| Crystal | Symmetry | Case | Method | Result |
|---|---|---|---|---|
| monoclinic Ho₂CrO₆ | C2/c | - | a learned potential, Reuss's bound at 300 K, on a structure that the potential relaxed and DFT didn't | MLFF Reuss bound on the bulk modulus at T = 300 K 126.8 GPa |
| monoclinic K₃Sc₂V₃O₁₂ | C2/c | - | r2SCAN | E_f -2.9 eV atom⁻¹ |
| B2 TiTc | - | - | linear response in PBEsol | total EPC strength 0.41 |
| rhombohedral AgGe₂SbTe₄ | R3m | - | r2SCAN | mean atomic volume 28 A^3/atom |
| orthorhombic Sr₂ZnAs₂ | Ibam | temperature: 300 | Boltzmann equation in PET-MAD, on a structure that the potential relaxed and DFT didn't | isotropic average of the lattice thermal conductivity κl at 300 K from MLP-based BTE calculations 1.78 W/m·K; κL along the highest-κL direction (BTE, MLIP, 300 K) 2.12 W/m·K; phonon thermal conductivity κph in the direction where it is lowest, from the Boltzmann equation with an ML potential at 300 K 1.39 W/m·K; max-to-min anisotropy ratio of the phonon thermal conductivity at 300 K from BTE calculations with a machine-learned force field 1.53; orientation-averaged phonon thermal conductivity at 300 K excluding phonon-isotope scattering (BTE with MLIP force constants) 1.79 W/m·K; MLIP-BTE average phonon linewidth normalized by frequency at 300 K 2.4 % |
| orthorhombic CaPbCu₂Te₃ | Pnma | - | r²SCAN+rVV10 | computed Eg 0.9 eV |
| orthorhombic TaWB₃ | Cmcm | - | r2SCAN | magnetic moment 0.0 Bohr magnetons per atom |
| monoclinic CaAuCl₃ | P2/m | - | PBE0 | magnetic moment 0.0 Bohr magnetons per atom |